Simulation summary

Formula	System	Functional	Nb-F distance (bond that the reaction breaks) [Å]	Nb-F Mayer bond order (bond that the reaction breaks)	Zn-C distance (bond that the reaction breaks) [Å]	Zn-C Mayer bond order (bond that the reaction breaks)	Nb-C distance (bond that the reaction forms) [Å]	Nb-C Mayer bond order (bond that the reaction forms)
reactant complex (RC) for the ligand-exchange reaction Nb(C<sub>2</sub>H<sub>5</sub>)F<sub>4</sub> + Zn(C<sub>2</sub>H<sub>5</sub>)<sub>2</sub> → Nb(C<sub>2</sub>H<sub>5</sub>)<sub>2</sub>F<sub>3</sub> + Zn(C<sub>2</sub>H<sub>5</sub>)F in the gas phase	singlet state	ωB97X-D3(BJ)	1.90	0.83	2.00	0.82	2.90	0.19